Computed values

crystal, space group, method, energy of mixing from MnRuNiGa and MnFeNiGa in the F-43m structure [meV/atom]
Ga2Ni2RuFeMn2, P-4m2, LDA, -0.655